DFT results

CH3CCHCC* → CH3CCH* + C2* on Mo(321); rev-vdW-DF2 (remark: this method missed its lab check; the barrier may be far too high, as the path may not begin at the reactant's lowest pose); activation barrier from the adsorbed reactant 0.70 eV
elementary step SiH2N(CH3)2* + * → SiHN(CH3)2* + H* on C54-TiSi2(111) with Si termination; RPBE//rev-vdW-DF2; activation barrier from the adsorbed reactant 0.77 eV
the reaction AlH3Cl* → AlH2Cl* + H* on Ru(0001); RPBE//rev-vdW-DF2; activation barrier from the adsorbed reactant 0.09 eV
Ir(CH2CHCH2)(CO)3* → Ir(CO)3* + CH2CHCH2* on Ir(111); RPBE//rev-vdW-DF2 (remark: a bond is so stretched that an adsorbate may be little more than its pieces; a ligand is bound by another atom than usual; it probably has a faster way to split); activation barrier from the adsorbed reactant 0.96 eV
CCHCHCCHC(a) → CHCCHCHC(a) + C(a) on Rh(111) precovered with 3.0 × 10¹⁴ I atoms/cm², simulation cell of 1.01 nm² in the surface plane; RPBE//rev-vdW-DF2; activation barrier from the adsorbed reactant 1.41 eV; reverse activation barrier from the separately adsorbed products 1.34 eV; energy of the transition state less that on the clean surface, both relative to the gas 0.69 eV
reaction Al(CH3CH(CH2)CH3)(EtCp)* → Al(CH3CH(CH2)CH3)* + (EtCp)* on Al/Ir-terminated IrAl(110); RPBE//rev-vdW-DF2; activation barrier from the adsorbed reactant 0.12 eV
NiSi(111), Ni/Si-terminated: cyclo[C(CCH3)CCHCHCH]* → cyclo[C(CCH2)CCHCHCH]* + H*; r²SCAN+rVV10//rev-vdW-DF2 (remark: the same calculation in rev-vdW-DF2 missed its lab check); activation barrier from the adsorbed reactant 0.91 eV
reaction Al(C2H5)2(dmap)* → Al(C2H5)(dmap)* + C2H5* on Al/Ni-terminated NiAl(110), dmap: 1-dimethylamino-2-propoxide; r²SCAN+rVV10//rev-vdW-DF2 (remark: the same calculation in rev-vdW-DF2 missed its lab check); activation barrier from the adsorbed reactant 0.29 eV; energy of the transition state relative to the gas-phase reactant -1.56 eV
cleavage of hydrogen from surface-bound CH3CC, with CH2CC and H both staying adsorbed, on tetragonal MoSi2(112) terminated by silicon; rev-vdW-DF2 (remark: this method missed its lab check; the surface itself rearranges); activation barrier from the adsorbed reactant 1.74 eV
Ti(HCl)(NH)Cl3* dissociation into Ti(NH)Cl3* and HCl* on the N/Ti-terminated TiN(100) surface; optB88-vdW//rev-vdW-DF2 (remark: the same calculation in rev-vdW-DF2 missed its lab check; freeing the products takes more than this barrier; only an estimate, as no saddle converged; a reactant or product has no intact minimum); activation barrier from the adsorbed reactant 0.16 eV
reaction Cu(acac)2* → Cu(acac)* + acac* on Al-terminated θ-CuAl2(001) precovered with 5.5 C2H5 per nm², 1.83 nm² cell, acac: acetylacetonate; RPBE//rev-vdW-DF2 (remark: the surface itself rearranges; it may split as it lands; the layer rearranges into a higher form than its reference, and a lower one may exist; getting through the layer probably has a higher barrier; the reactant is unbound in this method, so this means little); activation barrier from the adsorbed reactant 2.82 eV
formation of MoOBr2* and Br* from MoOBr3* on the Mo/N-terminated β-Mo2N(001) slab; RPBE//rev-vdW-DF2; activation barrier from the adsorbed reactant 0.23 eV